Task: estimate the DFT (r2SCAN) result for the (100) surface of YPd2Sn2 in P4/nmm (6.6 Å film).
Answer: work function 4.11 eV

Q: What does hybrid DFT (HSE06) give for Al7SiP6As2 in Imm2 (long dopant–dopant distance)?
A: The computed gap between filled and empty levels is 0.000 eV.